Calculated properties

Y-doped layered hexagonal Al<sub>0.67</sub>Sc<sub>0.33</sub>N (8.33% of cation sites, layers held flat), clamped to the wurtzite phase's (0001) plane at 0% biaxial strain, one quasi-random Al28Sc16Y4N48 cell / r²SCAN+rVV10 / effective coordination number of N 3.6 / average bond distance of N to its bonded neighbors 1.939 Å
wurtzite AlN with Be on 8.33% of the cation sites and Ti on 8.33% of the cation sites, stress-free, one quasi-random Al40Be4Ti4N48 cell / r²SCAN+rVV10 / effective coordination number of N 4.0 / average bond distance of N to its bonded neighbors 1.885 Å
zinc-blende-type Al<sub>0.83</sub>Sc<sub>0.17</sub>N alloyed with La at a cation fraction of 16.7%, stress-free, one quasi-random Al32Sc8La8N48 cell / r²SCAN+rVV10 / effective coordination number of N 3.4 / average bond distance of N to its bonded neighbors 1.959 Å
nonpolar Pbcn phase of HfO<sub>2</sub> with 12.5% cation-site V and 6.25% anion-site N substitution, stress-free, one quasi-random Hf28V4O60N4 cell / r²SCAN+rVV10 / effective coordination number of N 1.0 / average bond distance of N to its bonded neighbors 1.653 Å
ZB GaN containing 4.17% zinc and 2.08% tantalum (cation basis), stress-free, one quasi-random Ga45Zn2TaN48 cell / r²SCAN+rVV10 / effective coordination number of N 4.0 / average bond distance of N to its bonded neighbors 1.947 Å
rock salt GaN with Mg on 16.7% of the cation sites and Hf on 16.7% of the cation sites, stress-free, one quasi-random Ga32Mg8Hf8N48 cell / r²SCAN+rVV10 / effective coordination number of N 5.9 / average bond distance of N to its bonded neighbors 2.144 Å
Zn/Si co-doped rocksalt AlN with 12.5% Zn and 12.5% Si on the cation sites, stress-free, one quasi-random Al36Zn6Si6N48 cell / r²SCAN+rVV10 / effective coordination number of N 5.8 / average bond distance of N to its bonded neighbors 2.015 Å
wurtzite Al<sub>0.75</sub>Sc<sub>0.25</sub>N doped with 8.33% Y on the cation sites, (0001) film at -1% biaxial strain, one quasi-random Al32Sc12Y4N48 cell / r²SCAN+rVV10 / effective coordination number of N 3.7 / average bond distance of N to its bonded neighbors 1.943 Å
La-doped layered hexagonal Al<sub>0.75</sub>Sc<sub>0.25</sub>N (16.7% of cation sites, layers held flat), clamped to the wurtzite phase's (0001) plane at +3% biaxial strain, one quasi-random Al28Sc12La8N48 cell / r²SCAN+rVV10 / effective coordination number of N 3.4 / average bond distance of N to its bonded neighbors 1.970 Å
wurtzite GaN with Zn on 8.33% of the cation sites and Hf on 8.33% of the cation sites, (0001) film at 0% biaxial strain, one quasi-random Ga40Zn4Hf4N48 cell / r²SCAN+rVV10 / effective coordination number of N 4.0 / average bond distance of N to its bonded neighbors 1.961 Å
zb-Al<sub>0.75</sub>Sc<sub>0.25</sub>N:Si with Si on 6.25% of cation sites and compensating cation vacancies on 2.08%, stress-free, one quasi-random Al32Sc12Si3N48 cell / r²SCAN+rVV10 / effective coordination number of N 3.7 / average bond distance of N to its bonded neighbors 1.913 Å
wurtzite GaN co-doped with Ca (25% of cation sites) and Sn (25% of cation sites), stress-free, one quasi-random Ga24Ca12Sn12N48 cell / r²SCAN+rVV10 / effective coordination number of N 3.5 / average bond distance of N to its bonded neighbors 2.025 Å
Zn/Hf co-doped rocksalt GaN with 4.17% Zn and 4.17% Hf on the cation sites, stress-free, one quasi-random Ga44Zn2Hf2N48 cell / r²SCAN+rVV10 / effective coordination number of N 5.9 / average bond distance of N to its bonded neighbors 2.114 Å
wurtzite Al0.67Sc0.33N with Y on 12.5% of the cation sites, stress-free, one quasi-random Al26Sc16Y6N48 cell / r²SCAN+rVV10 / effective coordination number of N 3.7 / average bond distance of N to its bonded neighbors 1.983 Å
Zn/Hf co-doped rocksalt GaN with 8.33% Zn and 8.33% Hf on the cation sites, stress-free, one quasi-random Ga40Zn4Hf4N48 cell / r²SCAN+rVV10 / effective coordination number of N 5.9 / average bond distance of N to its bonded neighbors 2.123 Å
Ga-doped layered hexagonal Al<sub>0.67</sub>Sc<sub>0.33</sub>N (8.33% of cation sites, layers held flat), clamped to the wurtzite phase's (0001) plane at +2% biaxial strain, one quasi-random Al28Sc16Ga4N48 cell / r²SCAN+rVV10 / effective coordination number of N 4.0 / average bond distance of N to its bonded neighbors 1.960 Å
hexagonal Al<sub>0.67</sub>Sc<sub>0.33</sub>N (layered, basal planes fixed flat) with 12.5% Zn cation-site occupancy and a compensating N-site vacancy fraction of 4.17%, stress-free, one quasi-random Al26Sc16Zn6N46 cell / r²SCAN+rVV10 / effective coordination number of N 4.4 / average bond distance of N to its bonded neighbors 2.012 Å
wurtzite Al<sub>0.75</sub>Sc<sub>0.25</sub>N doped with 8.33% In on the cation sites, stress-free, one quasi-random Al32Sc12In4N48 cell / r²SCAN+rVV10 / effective coordination number of N 3.8 / average bond distance of N to its bonded neighbors 1.946 Å
wurtzite GaN co-doped with Ca (16.7% of cation sites) and Hf (16.7% of cation sites), stress-free, one quasi-random Ga32Ca8Hf8N48 cell / r²SCAN+rVV10 / effective coordination number of N 3.6 / average bond distance of N to its bonded neighbors 1.994 Å
(Ca, Ti) co-doped layered hexagonal AlN with 16.7% Ca and 16.7% Ti on the cation sites, layers held flat, stress-free, one quasi-random Al32Ca8Ti8N48 cell / r²SCAN+rVV10 / effective coordination number of N 4.2 / average bond distance of N to its bonded neighbors 1.989 Å
wurtzite AlN co-doped with B (12.5% of cation sites) and Y (12.5% of cation sites), stress-free, one quasi-random Al36B6Y6N48 cell / r²SCAN+rVV10 / effective coordination number of N 3.0 / average bond distance of N to its bonded neighbors 1.796 Å
Li/V co-doped rocksalt AlN with 4.17% Li and 4.17% V on the cation sites, stress-free, one quasi-random Al44Li2V2N48 cell / r²SCAN+rVV10 / effective coordination number of N 5.9 / average bond distance of N to its bonded neighbors 2.016 Å
wurtzite AlN co-doped with Mg (8.33% of cation sites) and Zr (8.33% of cation sites), (0001) film at -1% biaxial strain, one quasi-random Al40Mg4Zr4N48 cell / r²SCAN+rVV10 / effective coordination number of N 3.9 / average bond distance of N to its bonded neighbors 1.906 Å
sphalerite-type Al<sub>0.75</sub>Sc<sub>0.25</sub>N with 12.5% Zn occupancy of the cation sites and a compensating vacancy fraction of 4.17% on the N sites, stress-free, one quasi-random Al30Sc12Zn6N46 cell / r²SCAN+rVV10 / effective coordination number of N 3.8 / average bond distance of N to its bonded neighbors 1.935 Å